## indium gallium nitride InGa3N4 (space group No. 186), neutral Ga vacancy, relative to the pure elements, supercell of 32 atoms
MACE-MPA-0 (machine-learned potential) results
formation enthalpy: 6.32 eV

## RbKMg2F6 (space group P4/mmm), neutral K-on-Mg antisite, 30-atom cell, from the pure elements
SevenNet-0 (machine-learned potential) results
formation enthalpy: 6.32 eV

## W (space group Im-3m), neutral W interstitial, 32-atom cell, from the pure elements
PET-OMAD-S (machine-learned potential) results
formation enthalpy: 12.40 eV

## PbCdTe2 (space group R-3m), neutral Pb-on-Te antisite, 28-atom cell, from the pure elements
PBE results
remark: doubtful: it includes the strain energy of another functional's geometry
formation enthalpy: 1.57 eV

## La2NiZnSb4 (space group P-4m2), neutral Sb-on-Ni antisite, 32-atom cell, from the pure elements
PBE results
formation enthalpy: 2.24 eV

## AlB2-type TaB2, neutral H at an interstitial site, 24-atom supercell at +0.75% equibiaxial strain parallel to (0001), B-rich growth conditions
WC results
remark: doubtful: it includes the strain energy of another functional's geometry
formation enthalpy: 2.30 eV

## NiAs-type NiBi, neutral H at an interstitial site, supercell size: 32 atoms, chemical potential limit: Ni-rich
LDA results
remark: doubtful: it includes the strain energy of another functional's geometry
formation enthalpy: -0.10 eV

## Al5P4As (space group No. 8), neutral P-on-Al antisite defect (next to 2 As and 2 P), relative to the pure elements, supercell of 30 atoms
PET-OMat-S (machine-learned potential) results
formation enthalpy: 2.70 eV